According to PW91, a NaSrAs(10-10) slab [P-62m, no. 189] (20.2-Å-thick slab) has a conduction band minimum below the vacuum level of 2.26 eV.

According to DFT-LDA, a sheet of ordered HfS1.5Se0.5 [Cm, no. 8] (3-layer-thick film) (remark: doubtful) has a conduction band minimum below the vacuum level of 5.46 eV.